{"compound": "tetragonal AgAlCd2Te4", "space_group": "I-42m", "method": "PET-MAD-S 1.6+D3(BJ) (machine-learned potential)", "volume per atom [Å³ per atom]": 32.3}
{"compound": "monoclinic Cd4S2Sn3Te5", "space_group": "Cm", "method": "DFT (PBEsol)", "density [g/cm^3]": 5.980, "average nearest-neighbor distance ⟨dNN⟩ [Å]": 2.730, "unit-cell edge length a [Å]": 17.31, "lattice constant b [Å]": 4.340, "c [Å]": 11.57, "cell angle beta (conventional cell) [deg]": 105.5}
{"compound": "Zr3PtPdNiAl3", "space_group": "P-62m", "method": "TPSS", "density of states within about 0.4 eV of the Fermi energy [states/eV per atom]": 0.503}
{"compound": "trigonal S4Se3Sn4Te", "space_group": "P3m1", "method": "HSE06+D3(BJ)", "calculated band gap [eV]": 0.00}
{"compound": "Cd3SnTe4", "space_group": "Pm-3m", "system": "+0.75% shear strain between [110] and [001]", "method": "DFT (PBEsol)", "calculated band gap [eV]": 0.00}
{"compound": "tetragonal Ag4AuNi", "space_group": "P4/mmm", "method": "PET-OMat-S (machine-learned potential)", "bulk modulus B [GPa]": 79}
{"compound": "orthorhombic BaCu3InS4", "space_group": "Ama2", "method": "vdW-DF2", "photon energy at which the absorption coefficient reaches 10 μm⁻¹ [eV]": 2.003, "reflectance at 589 nm [%]": 29.14, "n(589 nm)": 3.241, "absorption index k at 589 nm": 0.555, "n(193 nm)": 2.060, "absorption index k at 193 nm": 1.727}
{"compound": "monoclinic Cd2Hg2SSe3", "space_group": "Pm", "method": "HSE06 hybrid DFT", "calculated lowest direct band-gap energy E_dir [eV]": 0.749, "median photon energy of the optical transitions [eV]": 5.087}
{"compound": "tetragonal BaFLuTe2", "space_group": "P4/mmm", "method": "PET-MAD-S 1.6 (machine-learned potential)", "volume per atom [Å³ per atom]": 30.5}
{"compound": "orthorhombic Nb11Ti", "space_group": "Cmmm", "system": "-3% uniaxial strain along [100]", "method": "r2SCAN meta-GGA", "remark": "doubtful: the k-mesh, or the interpolation on it, may be too coarse", "strain-induced change in total energy [meV per atom]": 3.578, "stress along the uniaxial loading direction (positive for tension) [GPa]": -1.087}
{"compound": "tetragonal EuSi2", "space_group": "I4_1/amd", "method": "DFT (PBEsol)", "spin polarization near the Fermi level [%]": 51.73, "maximum spin magnetic moment on a single atom [Bohr magnetons]": 6.614}
{"compound": "tetragonal CoSn2", "space_group": "I4/mcm", "system": "-2.25% uniaxial strain along [001], other dimensions held", "method": "DFT (PBEsol)", "density of states within about 0.2 eV of the Fermi energy [states/eV per atom]": 0.453, "strain-induced change in total energy [meV per atom]": 6.351, "stress along the uniaxial loading direction (positive for tension) [GPa]": -5.362}
{"compound": "SiTe2", "space_group": "I4/mcm", "system": "at 3 GPa", "method": "DFT (PBEsol)", "volume per atom [Å³ per atom]": 23.6}
{"compound": "trigonal SeTeZr", "space_group": "P-3m1", "system": "on the lattice of PdTeSe", "method": "r2SCAN meta-GGA", "calculated band gap [eV]": 0.00}
{"compound": "cubic NiPt7", "space_group": "Fm-3m", "system": "-3% uniaxial strain along [111], other dimensions held", "method": "HSE06 hybrid DFT", "density of states within about 0.2 eV of the Fermi energy [states/eV per atom]": 0.559, "spin polarization near the Fermi level [%]": -3.83, "maximum spin magnetic moment on a single atom [Bohr magnetons]": 1.506}
{"compound": "tetragonal Al4As4InSb", "space_group": "I-4m2", "system": "at 2 GPa", "method": "HSE06 hybrid DFT", "calculated band gap [eV]": 1.68}